Simulation summary

We ran PBE0-D3(BJ)//ωB97X-D3(BJ) on gaseous GeH3Cl (name: chlorogermane) (remark: not checked against measurements) and found that its ionization energy (adiabatic) is 10.82 eV, its electron affinity (adiabatic) is 0.21 eV and its vertical electron detachment energy of the anion is 2.16 eV. We ran ωB97M-V//ωB97X-D3(BJ) on gaseous Cu(OH)2 (name: dihydroxocopper) (remark: not checked against measurements) and found that its ionization energy (adiabatic) is 10.26 eV. When gaseous CFClCF is calculated with ωB97M-V//ωB97X-D3(BJ) (remark: not checked against measurements; a ground state's spin is unsure), the ionization energy (adiabatic) is 9.60 eV. We ran B2GP-PLYP-D3(BJ)//ωB97X-D3(BJ) on gaseous GaCl(NEt2) (name: chloro(diethylamido)gallium) (remark: not checked against measurements; the ion is at best metastable) and found that its ionization energy (adiabatic) is 6.69 eV. When gaseous Mo(iPrCp)2H (name: hydridobis(isopropylcyclopentadienyl)molybdenum) is calculated with ωB97M-V//ωB97X-D3(BJ) (remark: not checked against measurements; a ground state's spin is unsure), the AIE (cation rearranges) is 5.80 eV. We ran r²SCAN-D4//ωB97X-D3(BJ) on gaseous RuOF2 (name: difluorooxoruthenium) (remark: not checked against measurements; a ground state's spin is unsure) and found that its ionization energy (adiabatic) is 10.18 eV. We ran CCSD(T)//ωB97X-D3(BJ) on gaseous Zr(NH2)2 (name: diamidozirconium) (remark: not checked against measurements; a ground state's spin is unsure) and found that its ionization energy (adiabatic) is 6.04 eV, its electron affinity at the fixed neutral geometry is 0.49 eV and its electron affinity (adiabatic) is 0.62 eV. We ran r²SCAN-D4//ωB97X-D3(BJ) on gaseous SbH2(NEtMe) (name: (ethylmethylamido)dihydridoantimony) (remark: not checked against measurements; the ion is at best metastable) and found that its ionization energy (adiabatic) is 7.24 eV, its electron affinity (adiabatic) is -0.03 eV and its vertical electron detachment energy of the anion is 1.04 eV. We ran r²SCAN-D4//ωB97X-D3(BJ) on gaseous Ti(SH) (name: (sulfanyl)titanium) (remark: not checked against measurements) and found that its ionization energy (adiabatic) is 6.81 eV, its electron affinity at the fixed neutral geometry is 0.80 eV, its electron affinity (adiabatic) is 0.81 eV and its vertical electron detachment energy of the anion is 0.87 eV. We ran ωB97M-V//ωB97X-D3(BJ) on gaseous CH3CNH (remark: not checked against measurements) and found that its ionization energy (adiabatic) is 6.16 eV. When gaseous InMe(NH2)2 (name: diamido(methyl)indium) is calculated with r²SCAN-D4//ωB97X-D3(BJ) (remark: not checked against measurements; a structure keeps a stray imaginary mode), the ionization energy (adiabatic) is 7.92 eV. When gaseous CoF2(NH2) (name: amidodifluorocobalt) is calculated with ωB97M-V//ωB97X-D3(BJ) (remark: not checked against measurements; a ground state's spin is unsure), the ionization energy (adiabatic) is 10.11 eV. When gaseous AsH2(NEt2) (name: (diethylamino)arsine) is calculated with B2GP-PLYP-D3(BJ)//ωB97X-D3(BJ) (remark: not checked against measurements; the ion is at best metastable), the ionization energy (adiabatic) is 7.50 eV, the electron affinity (adiabatic) is -0.62 eV and the vertical electron detachment energy of the anion is 1.12 eV. When gaseous Hf(OMe)4(NHMe2) (name: (dimethylamine)tetramethoxohafnium) is calculated with ωB97M-V//ωB97X-D3(BJ) (remark: not checked against measurements; DFT may falsely share the charge between the ion's pieces), the adiabatic IP (cation fragments into a weakly bound complex) is 7.85 eV. When gaseous SI (name: sulfur monoiodide) is calculated with B2GP-PLYP-D3(BJ)//ωB97X-D3(BJ), the ionization energy (adiabatic) is 8.93 eV. When gaseous Ir(OH2) (name: aquairidium) is calculated with ωB97M-V//ωB97X-D3(BJ) (remark: not checked against measurements; a ground state's spin is unsure), the ionization energy (adiabatic) is 7.08 eV. We ran B2GP-PLYP-D3(BJ)//ωB97X-D3(BJ) on gaseous GeH2Br2 (name: dibromogermane) (remark: not checked against measurements) and found that its ionization energy (adiabatic) is 10.06 eV, its electron affinity (adiabatic) is 1.19 eV and its vertical electron detachment energy of the anion is 2.90 eV. We ran ωB97M-V//ωB97X-D3(BJ) on gaseous C4HF6 (SMILES F[C]1C(F)C(F)(F)C1(F)F) (remark: not checked against measurements) and found that its ionization energy (adiabatic) is 9.44 eV. We ran CCSD(T)//ωB97X-D3(BJ) on gaseous BH2 (name: boron dihydride) and found that its ionization energy (adiabatic) is 8.21 eV. We ran r²SCAN-D4//ωB97X-D3(BJ) on gaseous RuI2(CO)3 (name: tricarbonyldiiodoruthenium) (remark: not checked against measurements) and found that its AIE (cation rearranges) is 8.16 eV and its electron affinity (adiabatic) is 3.07 eV. We ran PBE0-D3(BJ)//ωB97X-D3(BJ) on gaseous MnI(CO)3 (name: tricarbonyliodomanganese) (remark: not checked against measurements; a ground state's spin is unsure) and found that its ionization energy (adiabatic) is 7.10 eV and its electron affinity (adiabatic) is 2.31 eV. When gaseous (CH3)3CNCHCNC(CH3)3 is calculated with ωB97M-V//ωB97X-D3(BJ) (remark: not checked against measurements), the ionization energy (adiabatic) is 5.58 eV. We ran PBE0-D3(BJ)//ωB97X-D3(BJ) on gaseous MgClI (name: chloroiodomagnesium) (remark: not checked against measurements) and found that its ionization energy (adiabatic) is 9.67 eV, its electron affinity at the fixed neutral geometry is 0.60 eV, its electron affinity (adiabatic) is 1.28 eV and its vertical electron detachment energy of the anion is 1.99 eV. We ran B2GP-PLYP-D3(BJ)//ωB97X-D3(BJ) on gaseous CoCl2(PMe3) (name: dichloro(trimethylphosphine)cobalt) (remark: not checked against measurements; spin-contaminated) and found that its ionization energy (adiabatic) is 8.30 eV. We ran CCSD(T)//ωB97X-D3(BJ) on gaseous Pt(CO)2(OH2) (name: aquadicarbonylplatinum) (remark: not checked against measurements; a structure keeps a stray imaginary mode) and found that its ionization energy (adiabatic) is 7.93 eV. When gaseous NiBr (name: nickel monobromide) is calculated with B2GP-PLYP-D3(BJ)//ωB97X-D3(BJ) (remark: not checked against measurements; a ground state's spin is unsure), the ionization energy (adiabatic) is 9.56 eV. When gaseous SiBrI3 (name: bromotriiodosilane) is calculated with r²SCAN-D4//ωB97X-D3(BJ) (remark: not checked against measurements), the AIE (cation rearranges) is 9.04 eV, the electron affinity at the fixed neutral geometry is 0.87 eV, the electron affinity (adiabatic) is 1.89 eV and the vertical electron detachment energy of the anion is 2.78 eV. We ran CCSD(T)//ωB97X-D3(BJ) on gaseous CH2NMe2 (name: dimethylaminomethyl radical) and found that its ionization energy (adiabatic) is 5.46 eV. When gaseous TaCl4(py) (name: tetrachloro(pyridine)tantalum) is calculated with ωB97M-V//ωB97X-D3(BJ) (remark: not checked against measurements), the ionization energy (adiabatic) is 6.56 eV. We ran PBE0-D3(BJ)//ωB97X-D3(BJ) on gaseous AlI2 (name: aluminium diiodide) and found that its ionization energy (adiabatic) is 7.28 eV. When gaseous GeCl3(OiPr) (name: trichloro(isopropoxy)germane) is calculated with r²SCAN-D4//ωB97X-D3(BJ) (remark: not checked against measurements; the ion is at best metastable), the ionization energy (adiabatic) is 9.56 eV. When gaseous SiClI2 (name: chlorodiiodosilyl radical) is calculated with r²SCAN-D4//ωB97X-D3(BJ), the ionization energy (adiabatic) is 7.49 eV.